Relaxed structures from a DFT study of N on C's site at the 90° Shockley partial in C (Fd-3m)

They can include metastable forms and reference structures, such as a clean host or a free molecule. Learned potentials proposed many of the starting structures, and made any amorphous part.

The defect in the dipole's cell (C575N, charge +1), relaxed in r2SCAN:
576
Lattice="12.3639 -12.4029 0.0097 13.8274 12.4029 -0.0127 0 0 10.0687" pbc="T T T"
C 12.921 -10.569 0.015
C 14.334 -10.037 0.017
C 9.909 -8.524 0.012
C 14.276 -8.492 0.012
C 11.361 -7.993 0.012
C 15.7 -7.96 0.009
C 6.918 -6.464 0.012
C 11.338 -6.441 0.01
C 15.688 -6.434 0.008
C 8.393 -5.928 0.004
C 12.798 -5.925 0.01
C 12.818 -4.38 0.009
C 17.147 -4.408 0.008
C 14.285 -3.873 0.008
C 18.592 -3.922 0.015
C 5.401 -3.849 0.004
C 9.896 -3.843 0.006
C 18.634 -2.386 0.029
C 9.959 -2.288 0.009
C 14.352 -2.33 0.007
C 2.36 -1.815 0.015
C 11.477 -1.79 0.008
C 15.822 -1.834 0.003
C 2.194 -0.247 0.032
C 11.629 -0.244 0.018
C 0.705 0.264 0.015
C 4.979 0.317 0.046
C 13.115 0.26 0.006
C 13.254 1.806 0.007
C 22.367 1.761 0.005
C 4.833 1.893 0.007
C 8.998 1.93 0.018
C 19.258 2.224 0.033
C 14.743 2.314 0.004
C 23.806 2.329 0.003
C 10.431 2.377 0.007
C 19.265 3.812 0.015
C 10.487 3.902 0.005
C 14.817 3.859 0.004
C 20.755 4.348 0.006
C 11.934 4.395 0.004
C 16.302 4.363 0.004
C 7.638 5.949 -0.002
C 11.956 5.926 0.003
C 16.319 5.921 0.002
C 9.08 6.437 0.011
C 13.401 6.44 0.001
C 17.789 6.442 0.004
C 9.077 7.946 0.023
C 13.384 7.981 -0.002
C 17.768 8.008 -0.002
C 10.503 8.462 -0.004
C 14.822 8.505 -0.002
C 14.756 10.052 -0.003
C 11.856 10.542 -0.012
C 20.077 -1.934 0.112
C 8.776 0.447 0.174
C 20.401 -0.459 0.4
C 7.273 0.458 0.843
C 21.896 -0.447 1.083
C 6.946 1.945 1.139
C 7.662 -3.815 1.234
C 7.673 -2.233 1.204
C 18.097 -0.325 1.232
C 15.289 0.243 1.249
C 24.737 0.245 1.246
C 8.327 2.476 1.249
C 5.481 4.46 1.231
C 10.747 -10.588 1.268
C 12.173 -10.052 1.272
C 12.106 -8.505 1.27
C 16.424 -8.469 1.262
C 9.146 -8.028 1.27
C 13.543 -7.982 1.27
C 9.127 -6.451 1.266
C 13.524 -6.44 1.268
C 17.842 -6.438 1.255
C 19.284 -5.954 1.264
C 6.179 -5.94 1.27
C 10.602 -5.927 1.269
C 14.97 -5.925 1.267
C 19.291 -4.453 1.276
C 10.617 -4.366 1.268
C 14.991 -4.391 1.266
C 6.169 -4.348 1.26
C 20.722 -3.968 1.312
C 12.102 -3.861 1.269
C 16.443 -3.893 1.265
C 20.72 -2.472 1.349
C 16.503 -2.357 1.264
C 3.129 -2.322 1.275
C 12.171 -2.314 1.27
C 17.953 -1.881 1.271
C 22.117 -1.943 1.257
C 4.589 -1.762 1.283
C 13.661 -1.808 1.266
C 9.264 -1.74 1.25
C 13.795 -0.264 1.259
C 4.435 -0.199 1.343
C 9.516 -0.19 1.313
C 2.89 0.292 1.304
C 10.974 0.283 1.285
C 19.903 1.695 1.332
C 11.102 1.832 1.27
C 15.446 1.784 1.258
C 2.711 1.855 1.269
C 21.536 2.219 1.269
C 12.567 2.329 1.267
C 16.975 2.273 1.26
C 4.099 2.404 1.259
C 17.032 3.833 1.26
C 21.492 3.817 1.261
C 12.637 3.871 1.263
C 8.347 3.961 1.258
C 18.528 4.336 1.274
C 9.785 4.426 1.263
C 14.103 4.379 1.262
C 9.801 5.936 1.267
C 14.126 5.924 1.26
C 18.533 5.922 1.264
C 11.238 6.44 1.262
C 15.587 6.44 1.26
C 11.225 7.966 1.26
C 15.566 7.993 1.258
C 12.65 8.492 1.256
C 17.021 8.526 1.258
C 12.591 10.033 1.25
C 14.002 10.566 1.253
C 13.852 12.137 1.253
C 19.551 0.157 1.46
C 7.371 -0.158 2.317
C 22.49 0.198 2.439
C 6.205 2.471 2.436
C 12.924 -10.569 2.531
C 14.335 -10.035 2.534
C 9.904 -8.529 2.527
C 14.276 -8.494 2.529
C 11.359 -7.996 2.527
C 15.7 -7.968 2.525
C 6.918 -6.466 2.528
C 11.337 -6.443 2.526
C 15.686 -6.442 2.524
C 8.391 -5.925 2.521
C 12.798 -5.926 2.526
C 17.123 -5.938 2.518
C 12.819 -4.381 2.526
C 17.137 -4.427 2.524
C 8.395 -4.34 2.512
C 18.576 -3.962 2.527
C 14.285 -3.873 2.524
C 5.433 -3.82 2.524
C 9.891 -3.837 2.526
C 18.597 -2.478 2.538
C 22.826 -2.405 2.524
C 9.943 -2.278 2.531
C 14.353 -2.332 2.523
C 5.39 -2.22 2.515
C 2.351 -1.817 2.528
C 11.471 -1.786 2.533
C 15.818 -1.834 2.52
C 7.02 -1.699 2.451
C 15.945 -0.285 2.507
C 24.036 -0.295 2.479
C 2.188 -0.247 2.538
C 11.623 -0.243 2.548
C 17.403 0.19 2.478
C 0.71 0.264 2.52
C 13.12 0.262 2.533
C 17.659 1.737 2.538
C 13.258 1.806 2.525
C 22.336 1.76 2.501
C 4.808 1.942 2.526
C 8.966 1.879 2.518
C 14.748 2.312 2.521
C 23.796 2.32 2.509
C 10.417 2.354 2.525
C 10.478 3.891 2.522
C 14.819 3.858 2.52
C 6.202 3.967 2.473
C 20.755 4.346 2.525
C 11.931 4.388 2.521
C 16.305 4.362 2.52
C 7.632 4.455 2.509
C 11.954 5.923 2.52
C 16.323 5.923 2.518
C 7.639 5.956 2.52
C 9.082 6.437 2.53
C 13.4 6.437 2.518
C 17.796 6.448 2.52
C 9.08 7.942 2.543
C 13.383 7.979 2.515
C 17.778 8.025 2.515
C 10.501 8.467 2.522
C 14.819 8.503 2.515
C 14.753 10.049 2.512
C 11.851 10.546 2.505
C 19.978 -1.946 2.644
C 8.823 0.318 2.554
C 19.25 2.231 2.581
C 19.262 3.812 2.551
C 5.029 0.445 2.698
C 19.651 -0.461 2.937
C 6.52 0.453 3.376
C 18.15 -0.451 3.613
C 21.947 -0.319 3.735
C 6.849 1.933 3.671
C 10.739 -10.59 3.781
C 12.17 -10.054 3.787
C 12.104 -8.507 3.787
C 16.422 -8.464 3.788
C 9.157 -8.011 3.787
C 13.541 -7.984 3.787
C 9.135 -6.444 3.782
C 13.523 -6.442 3.785
C 17.844 -6.438 3.775
C 6.178 -5.942 3.786
C 10.605 -5.923 3.784
C 14.968 -5.928 3.783
C 19.285 -5.948 3.788
C 6.169 -4.352 3.78
C 10.62 -4.366 3.783
C 14.989 -4.397 3.783
C 19.293 -4.446 3.796
C 20.727 -3.958 3.817
C 12.105 -3.86 3.784
C 16.436 -3.904 3.781
C 7.657 -3.816 3.77
C 20.719 -2.453 3.848
C 16.491 -2.379 3.781
C 3.119 -2.331 3.781
C 12.176 -2.315 3.786
C 7.666 -2.23 3.752
C 17.924 -1.931 3.769
C 22.093 -1.895 3.776
C 4.557 -1.763 3.779
C 13.666 -1.808 3.782
C 9.225 -1.741 3.81
C 13.804 -0.262 3.785
C 4.286 -0.192 3.84
C 15.292 0.243 3.773
C 24.732 0.245 3.751
C 2.84 0.286 3.806
C 10.926 0.289 3.82
C 11.094 1.832 3.789
C 15.444 1.787 3.782
C 2.706 1.859 3.786
C 12.566 2.327 3.783
C 16.962 2.285 3.78
C 21.583 2.291 3.79
C 4.099 2.419 3.786
C 8.291 2.395 3.759
C 17.027 3.839 3.781
C 21.524 3.847 3.781
C 8.329 3.924 3.768
C 12.637 3.87 3.78
C 18.524 4.346 3.792
C 9.776 4.408 3.779
C 14.104 4.377 3.778
C 5.484 4.456 3.752
C 9.795 5.927 3.783
C 14.126 5.923 3.777
C 18.531 5.925 3.782
C 11.236 6.433 3.777
C 15.586 6.437 3.776
C 11.225 7.958 3.775
C 15.565 7.99 3.773
C 12.65 8.49 3.772
C 17.016 8.521 3.773
C 12.592 10.034 3.767
C 14.005 10.567 3.769
C 13.858 12.137 3.759
C 9.37 -0.194 3.859
C 20.129 1.722 3.855
C 20.498 0.177 3.982
C 6.428 -0.178 4.831
C 12.921 -10.569 5.049
C 9.909 -8.524 5.046
C 14.276 -8.493 5.047
C 11.361 -7.993 5.046
C 15.7 -7.961 5.044
C 6.919 -6.464 5.046
C 11.338 -6.44 5.044
C 15.688 -6.434 5.042
C 8.393 -5.928 5.038
C 12.798 -5.925 5.044
C 17.129 -5.928 5.036
C 12.819 -4.38 5.044
C 17.147 -4.409 5.042
C 8.4 -4.35 5.028
C 14.286 -3.873 5.042
C 5.401 -3.849 5.038
C 9.897 -3.843 5.041
C 22.828 -2.422 5.03
C 5.342 -2.293 5.028
C 9.96 -2.288 5.043
C 14.355 -2.329 5.041
C 2.36 -1.815 5.05
C 11.478 -1.79 5.042
C 15.828 -1.833 5.034
C 6.796 -1.725 4.963
C 15.997 -0.292 5.007
C 24.087 -0.289 5.011
C 17.553 0.194 4.97
C 22.641 0.191 4.975
C 0.705 0.264 5.049
C 13.119 0.26 5.04
C 17.7 1.737 5.014
C 13.256 1.805 5.042
C 22.369 1.761 5.038
C 4.832 1.893 5.041
C 14.746 2.313 5.038
C 23.807 2.329 5.037
C 10.431 2.377 5.042
C 6.207 2.451 4.968
C 10.487 3.902 5.04
C 14.818 3.858 5.038
C 6.197 3.957 5.001
C 20.756 4.349 5.04
C 7.631 4.445 5.024
C 11.934 4.395 5.038
C 16.303 4.361 5.039
C 7.638 5.949 5.033
C 11.956 5.926 5.037
C 16.32 5.919 5.037
C 9.08 6.436 5.045
C 13.402 6.44 5.035
C 17.789 6.441 5.038
C 13.384 7.981 5.032
C 17.768 8.008 5.033
C 10.503 8.461 5.03
C 14.822 8.504 5.032
C 14.757 10.052 5.031
C 11.856 10.542 5.022
C 14.334 -10.037 5.051
C 18.594 -3.924 5.053
C 18.633 -2.396 5.06
C 20.076 -1.936 5.144
C 2.194 -0.247 5.066
C 11.631 -0.244 5.053
C 4.979 0.317 5.081
C 8.998 1.93 5.053
C 19.259 2.227 5.067
C 19.267 3.813 5.05
C 9.078 7.945 5.056
C 8.776 0.447 5.209
C 20.407 -0.458 5.428
C 7.273 0.458 5.877
C 21.901 -0.449 6.115
C 7.673 -2.233 6.238
C 6.946 1.945 6.174
C 10.748 -10.588 6.303
C 12.173 -10.052 6.306
C 12.106 -8.505 6.305
C 16.424 -8.469 6.296
C 9.147 -8.027 6.304
C 13.543 -7.982 6.304
C 9.128 -6.451 6.3
C 13.524 -6.44 6.302
C 17.842 -6.437 6.29
C 19.284 -5.954 6.301
C 6.179 -5.94 6.305
C 10.602 -5.927 6.303
C 14.971 -5.924 6.301
C 19.292 -4.452 6.311
C 10.617 -4.366 6.302
C 14.992 -4.39 6.3
C 6.169 -4.348 6.294
C 20.724 -3.97 6.345
C 12.103 -3.86 6.303
C 16.445 -3.893 6.299
C 7.662 -3.815 6.269
C 16.504 -2.356 6.296
C 3.129 -2.322 6.309
C 12.171 -2.314 6.304
C 17.957 -1.879 6.304
C 22.12 -1.945 6.29
C 4.589 -1.762 6.317
C 13.663 -1.808 6.299
C 9.264 -1.74 6.285
C 13.8 -0.264 6.294
C 18.104 -0.328 6.281
C 9.516 -0.19 6.347
C 15.301 0.242 6.277
C 24.739 0.245 6.279
C 2.89 0.293 6.338
C 10.974 0.282 6.319
C 11.103 1.832 6.304
C 15.45 1.783 6.291
C 2.711 1.855 6.303
C 21.538 2.22 6.303
C 12.567 2.329 6.301
C 16.979 2.27 6.293
C 4.099 2.404 6.294
C 8.327 2.476 6.283
C 17.034 3.832 6.298
C 21.493 3.818 6.296
C 12.637 3.871 6.297
C 8.347 3.961 6.293
C 18.529 4.336 6.309
C 9.785 4.426 6.297
C 14.104 4.379 6.296
C 5.481 4.46 6.266
C 9.801 5.936 6.302
C 14.126 5.924 6.294
C 18.533 5.922 6.299
C 11.238 6.44 6.296
C 15.587 6.44 6.294
C 11.226 7.965 6.294
C 15.566 7.993 6.292
C 12.65 8.492 6.29
C 17.021 8.526 6.293
C 12.591 10.032 6.284
C 14.002 10.566 6.287
C 13.853 12.137 6.287
C 20.725 -2.479 6.373
C 4.435 -0.199 6.378
C 19.91 1.699 6.368
C 19.567 0.159 6.496
C 7.371 -0.158 7.352
C 8.395 -4.34 7.546
C 5.39 -2.22 7.55
C 7.02 -1.699 7.486
C 15.944 -0.288 7.545
C 24.038 -0.295 7.513
C 17.405 0.186 7.521
C 22.495 0.198 7.472
C 22.338 1.76 7.535
C 23.798 2.32 7.544
C 6.205 2.47 7.47
C 6.202 3.967 7.507
C 7.632 4.455 7.544
C 13.383 7.979 7.549
C 17.778 8.025 7.549
C 14.819 8.503 7.549
C 14.753 10.05 7.546
C 11.852 10.545 7.539
C 12.924 -10.568 7.565
C 14.336 -10.034 7.568
C 9.905 -8.529 7.561
C 14.276 -8.493 7.563
C 11.359 -7.996 7.562
C 15.7 -7.967 7.559
C 6.918 -6.465 7.562
C 11.337 -6.442 7.561
C 15.687 -6.44 7.558
C 8.391 -5.925 7.556
C 12.798 -5.926 7.561
C 17.125 -5.936 7.553
C 12.818 -4.381 7.56
C 17.139 -4.423 7.558
C 18.579 -3.954 7.566
C 14.285 -3.873 7.558
C 5.433 -3.819 7.558
C 9.891 -3.837 7.561
C 18.596 -2.46 7.571
C 22.828 -2.407 7.558
C 9.943 -2.278 7.566
C 14.352 -2.332 7.556
C 2.351 -1.817 7.562
C 11.471 -1.786 7.567
C 15.817 -1.834 7.551
C 2.188 -0.246 7.572
C 11.623 -0.243 7.581
C 0.71 0.264 7.555
C 8.823 0.318 7.588
C 13.12 0.262 7.566
C 17.665 1.736 7.582
C 13.257 1.806 7.558
C 4.808 1.942 7.56
C 8.966 1.879 7.552
C 19.254 2.231 7.617
C 14.748 2.312 7.553
C 10.417 2.354 7.559
C 19.263 3.813 7.586
C 10.478 3.891 7.556
C 14.819 3.858 7.554
C 20.756 4.346 7.56
C 11.931 4.389 7.555
C 16.305 4.363 7.554
C 11.954 5.923 7.554
C 16.322 5.924 7.552
C 7.639 5.955 7.555
C 9.083 6.437 7.565
C 13.4 6.437 7.552
C 17.796 6.448 7.554
C 9.081 7.941 7.578
C 10.502 8.467 7.557
C 19.995 -1.946 7.676
C 5.029 0.445 7.732
C 19.759 -0.473 7.904
C 6.52 0.453 8.411
N 18.096 -0.449 8.675
C 6.849 1.933 8.705
C 10.739 -10.59 8.816
C 12.17 -10.054 8.821
C 12.104 -8.507 8.821
C 16.422 -8.464 8.823
C 9.157 -8.011 8.821
C 13.542 -7.983 8.821
C 9.135 -6.445 8.816
C 13.523 -6.441 8.82
C 17.844 -6.437 8.809
C 6.178 -5.942 8.82
C 10.605 -5.923 8.818
C 14.969 -5.927 8.818
C 19.285 -5.948 8.822
C 6.169 -4.352 8.814
C 10.62 -4.366 8.818
C 14.989 -4.394 8.818
C 19.293 -4.443 8.831
C 12.104 -3.861 8.818
C 16.439 -3.901 8.816
C 7.657 -3.816 8.804
C 16.485 -2.372 8.816
C 3.119 -2.331 8.815
C 12.174 -2.315 8.82
C 7.666 -2.23 8.786
C 17.923 -1.923 8.807
C 22.098 -1.897 8.811
C 4.557 -1.763 8.813
C 13.664 -1.808 8.816
C 9.225 -1.741 8.844
C 13.799 -0.262 8.819
C 21.953 -0.323 8.768
C 15.283 0.244 8.807
C 24.732 0.245 8.786
C 2.84 0.286 8.84
C 11.093 1.832 8.823
C 15.44 1.789 8.815
C 2.707 1.859 8.82
C 12.565 2.327 8.816
C 16.959 2.287 8.814
C 21.584 2.29 8.824
C 4.099 2.419 8.821
C 8.291 2.395 8.793
C 17.026 3.842 8.816
C 21.523 3.846 8.816
C 8.329 3.924 8.802
C 12.637 3.871 8.814
C 18.523 4.347 8.827
C 9.776 4.408 8.813
C 14.103 4.378 8.812
C 5.484 4.456 8.786
C 9.795 5.927 8.818
C 14.126 5.923 8.811
C 18.531 5.926 8.816
C 11.236 6.432 8.812
C 15.586 6.438 8.811
C 11.226 7.958 8.81
C 15.565 7.991 8.808
C 12.65 8.49 8.807
C 17.016 8.522 8.807
C 12.592 10.034 8.802
C 14.005 10.567 8.803
C 13.858 12.137 8.794
C 20.728 -3.959 8.852
C 20.723 -2.454 8.887
C 4.287 -0.192 8.875
C 9.37 -0.194 8.893
C 10.925 0.289 8.853
C 20.126 1.723 8.887
C 20.489 0.179 9.014
C 6.428 -0.178 9.865
C 6.796 -1.725 9.997
C 15.977 -0.293 10.043
C 24.085 -0.289 10.045
C 17.502 0.196 10.026
C 22.638 0.191 10.012
C 17.693 1.736 10.042
C 6.207 2.451 10.002
C 6.198 3.957 10.036
C 17.129 -5.928 10.07
C 8.4 -4.35 10.063
C 22.828 -2.422 10.067
C 5.342 -2.292 10.063
C 7.631 4.445 10.058
